Calculated properties

Within r2SCAN meta-GGA, a NiSc electrode on amorphous HfSiO$_4$ (remark: a learned potential made the glass; this method failed a lab check: effective work function on HfO₂) is found to have an effective work function of the metal on the dielectric of 3.752 eV.
Ag$_3$Sn (001) deposited on ZrSiO$_4$ (110) was studied in r²SCAN+rVV10 (remark: this method failed a lab check: work of separation), where its work of interfacial separation equals 0.50 J m-2.
Within dielectric-dependent PBE0, the amorphous Hf$_{0.7}$Si$_{0.3}$O$_2$/GaN interface (remark: a learned potential made the glass) is found to have a calculated energy gap of the insulator of 6.902 eV.
I41/amd TaBO4(100) on P63/mmc YCuO2(11-20) was studied in r²SCAN+rVV10, where its work of interfacial separation equals 1.52 J m-2, its shortest interatomic distance across the interface equals 1.93 Å and its dipole-induced potential shift at the interface equals 1.57 eV.
Co (0001) on an ilmenite-structured MgTiO$_3$ (10$\bar{1}$4) substrate was studied in r²SCAN+rVV10, where its interfacial separation equals 1.44 Å.
Ca (001) on a C (0001) (graphite type) substrate was studied in r²SCAN+rVV10, where its interfacial separation equals 2.31 Å.
a C$_{49}$-TiSi$_2$ contact on CdZnTe$_2$ (001) was studied in r²SCAN with HSE06 band edges (remark: this method failed a lab check: a barrier's change between two contacts on one III–V crystal; this method failed a lab check: a barrier's change between two nitrides or other such compounds on Si or Ge), where its n-type Schottky barrier height equals 0.80 eV and its p-type Schottky barrier height equals 0.68 eV.
a ZrH contact on AlGaN$_2$ (10$\bar{1}$0) was studied in r2SCAN meta-GGA, where its interfacial energy equals -1.85 J m-2.
Within r²SCAN+rVV10, Au (111) on a scheelite-structured BaWO$_4$ (101) substrate is found to have an interfacial separation of 2.64 Å.
Co$_2$AlSi$_2$ (11$\bar{2}$0) deposited on hexagonal MoS$_2$ (0001) was studied in r²SCAN+rVV10 (remark: this method failed a lab check: work of separation), where its work of interfacial separation equals 0.82 J m-2.
Ag (111) on an Al$_2$O$_3$ (100) (β-gallia type) substrate was studied in r²SCAN+rVV10 (remark: this method failed a lab check: a work of adhesion's change between two substrates), where its work of separation (WoS) equals 0.51 J m-2, its work of adhesion (lesser of the work of separation and twice the metal surface energy) equals 0.51 J m-2 and its equilibrium wetting angle θ$_{eq}$ equals 126 °. Measurements on Ag on Al2O3 find a work of adhesion of 0.435 J/m² (polycrystal, sintered at 700 C in H2).
Within r²SCAN+rVV10, a bilayer of CuCl(OH) is found to have an interlayer separation energy of 0.407 J m-2, an interlayer sliding stiffness of 15.3 GPa/nm and an interlayer gap between outermost atomic planes of 1.934 Å.
Within r²SCAN+rVV10 with HSE06 band edges, RuO$_2$ (110) on a CsHgF$_3$ (100) substrate (remark: this method failed a lab check: a barrier's change between two metals on one substrate) is found to have an n-type Schottky barrier height of 0.24 eV and a p-type Schottky barrier height of 2.10 eV.
the amorphous Al$_{0.5}$Si$_{0.5}$O$_{1.5}$N$_{0.17}$/GaN interface was studied in r²SCAN with hybrid band edges (remark: a learned potential made the glass; this method failed a lab check: barrier for electrons), where its conduction band offset E$_c$(Al$_{0.5}$Si$_{0.5}$O$_{1.5}$N$_{0.17}$) − E$_c$(GaN) equals 3.261 eV.
a ScNi contact on 6H-SiC (000$\bar{1}$) was studied in r²SCAN with HSE06 band edges (remark: this method failed its lab check), where its n-type Schottky barrier height equals 0.98 eV and its p-type Schottky barrier height equals 1.93 eV.
Within r²SCAN with HSE06 band edges, a Cu$_3$Lu electrode on amorphous ZrO$_2$ (remark: a learned potential made the glass; doubtful) is found to have a p-type Schottky barrier height of 4.184 eV.
Pnma SrH2(001) on I-42m Cu2CdSiTe4(001) was studied in r²SCAN+rVV10 with HSE06 band edges, where its valence band offset E$_v$(SrH$_2$) − E$_v$(Cu$_2$CdSiTe$_4$) equals -1.68 eV and its conduction band offset E$_c$(SrH$_2$) − E$_c$(Cu$_2$CdSiTe$_4$) equals 1.39 eV.
Within a dielectric-dependent hybrid + spin-orbit coupling, β-Al0.25Ga1.75O3/β-Al1.25In0.5Ga0.25O3 on β-Ga2O3(010) (remark: this method failed a lab check: barrier for holes) is found to have a valence band offset E$_v$(β-Al$_{0.25}$Ga$_{1.75}$O$_3$) − E$_v$(β-Al$_{1.25}$In$_{0.5}$Ga$_{0.25}$O$_3$) of 0.166 eV.
Within r²SCAN+rVV10 with HSE06 band edges, monolayer BiOI on TiS2 (remark: this method failed a lab check: a barrier's change between two contacts, against spectra) is found to have a p-type Schottky barrier height of 1.026 eV.
Yb on AlSb(001) was studied in r²SCAN with HSE06 band edges (remark: this method failed a lab check: a barrier's change between two contacts on one III–V crystal; this method failed a lab check: a barrier's change between two nitrides or other such compounds on Si or Ge), where its n-type Schottky barrier height equals 0.37 eV and its p-type Schottky barrier height equals 1.20 eV.
In (101) on a spinel-structured ZnAl$_2$O$_4$ (001) substrate was studied in r²SCAN+rVV10 with HSE06 band edges, where its n-type Schottky barrier height equals 2.17 eV.
Within r²SCAN+rVV10, Pt$_2$Si (101) deposited on Nb$_3$B$_4$ (001) is found to have a work of interfacial separation of 4.12 J m-2, a shortest interatomic distance across the interface of 2.70 Å and a Φ(Pt$_2$Si) − Φ(Nb$_3$B$_4$) of 0.93 eV.
S in place of P at the interface of Au(001) on InP(001) (1.43×10¹⁴ per cm²) was studied in r2SCAN meta-GGA (remark: a lone dopant may differ; an idealized interface; this method failed its lab check on Si and Ge), where its dopant energy on the P sublattice deep inside InP, relative to the primary interface site equals 0.80 eV, its energy at the P site in the sixth atomic layer of InP relative to the main interface site equals 0.53 eV, its ΔE vs. main interface site (P site, InP atomic layer 4) equals 0.31 eV and its energy at the P site in the second atomic layer of InP relative to the main interface site equals 0.00 eV.
Within r²SCAN+rVV10, Bi(0001) on Y-ended YB2(11−21) (aluminium diboride structure) is found to have an interfacial separation of 1.43 Å.
Within r²SCAN with HSE06 band edges, a crystalline Nb$_3$Zr electrode on amorphous ZrO$_2$, with 2 O/nm² at the interface (remark: a learned potential made the glass; doubtful) is found to have a p-type Schottky barrier height of 4.233 eV.
a LaRh$_3$ contact on GaN (000$\bar{1}$) was studied in r2SCAN meta-GGA, where its interfacial energy equals 0.97 J m-2.
the 2D heterostructure PtS$_2$/WSSe was studied in r²SCAN+rVV10 with HSE06 band edges (remark: this method failed a lab check: barrier for holes), where its valence band offset E$_v$(WSSe) − E$_v$(PtS$_2$) equals 1.594 eV.
TmTl (100) deposited on Cu$_2$ZnGeSe$_4$ (001) was studied in r²SCAN+rVV10 (remark: this method failed a lab check: work of separation), where its work of interfacial separation equals 2.98 J m-2.
Within HSE06 hybrid DFT, Ga_Si at the NiSi(001)/Si(001) interface (impurity sheet density 1.12×10¹⁴ cm⁻²) (remark: the contact is strongly strained; an idealized interface; the same calculation in r2SCAN failed its lab check) is found to have a segregation energy from bulk Si of -1.47 eV, an energy to transfer the dopant from the NiSi interior to the interface of -0.55 eV and a relative solute energy in bulk NiSi (solute in bulk Si taken as zero) of -0.92 eV.
Cu (111) deposited on hexagonal BN (0001) was studied in r²SCAN+rVV10, where its shortest interatomic distance across the interface equals 3.06 Å and its dipole-induced potential shift at the interface equals 1.25 eV.
Within HSE06 hybrid DFT, F-43m AlP(110) on P-4m2 AlGaAs2(100) [zincblende (110)] (remark: not checked against measurements) is found to have a valence band offset E$_v$(AlP) − E$_v$(AlGaAs$_2$) of -0.95 eV and a conduction band offset E$_c$(AlP) − E$_c$(AlGaAs$_2$) of -0.45 eV.
Within r²SCAN+rVV10 with HSE06 band edges, a ZnGeAs$_2$ (100)/AlGaAs$_2$ (001) [zincblende (100)] heterostructure, fit 3 (remark: not checked against measurements) is found to have a valence band offset E$_v$(ZnGeAs$_2$) − E$_v$(AlGaAs$_2$) of 0.39 eV and a conduction band offset E$_c$(ZnGeAs$_2$) − E$_c$(AlGaAs$_2$) of -0.33 eV.